Computed values

Crystal  Symmetry  Case  Functional  Magnetic moment [Bohr magnetons per atom]
hexagonal IrCo3  P-6m2  +1% biaxial strain parallel to (0001)  WC  1.22